Within HSEsol, defect chalcopyrite mercury gallium telluride (I-4) is found to have a calculated least direct gap of 1.51 eV, a calculated band gap with spin-orbit coupling of 1.19 eV, a density of 6.45 g/cm³ and an energy above competing phases of -21 meV/atom. Experimentally, it has a density of 6.481 g/cm³ (tetragonal defect chalcopyrite type, X-ray density).